{"compound": "TiSnO4", "space_group": "P2/c", "method": "G0W0 with the Bethe-Salpeter equation (from r²SCAN)", "remark": "estimated for the indirect exciton, with the direct one at 4.19 eV", "calculated G0W0+BSE optical gap [eV]": 4.00}
{"compound": "InMn2N", "space_group": "P63/mmc", "method": "PBEsol", "bulk elastic modulus [GPa]": 164}
{"compound": "TaSbO5", "space_group": "P21/c", "method": "r²SCAN", "volume [Å3/atom]": 11.8}
{"compound": "CsCl-type MgRh", "space_group": "Pm-3m", "method": "r²SCAN", "crystal density [g/cm3]": 7.16, "energy of cohesion [eV atom⁻¹]": 4.04, "density of states at the Fermi level [per eV per atom]": 0.449}